Within ωB97M-V//r²SCAN+rVV10, the reaction [C6H5N]H* + Zr(NMe2)4 → [C6H5N]Zr(NMe2)3* + HNMe2 (Zr(NMe2)4 = tetrakis(dimethylamido)zirconium) at a full inhibitor layer of aniline (bound by aniline + OH* → C6H6N* + H2O; 2.3 per nm²), less one molecule per cell, on hydroxylated m-ZrO2(-111) surface (4.5 bridging OH/nm²) (surface cell area 1.33 nm²) (remark: not checked against measurements) is found to have a ΔE‡ relative to the separated reactants of -1.09 eV, a transition-state energy relative to the adsorbed state of 1.37 eV, a reaction energy to the adsorbed products, relative to the separated reactants of -2.42 eV and an energy of the separated products relative to the separated reactants of -2.81 eV.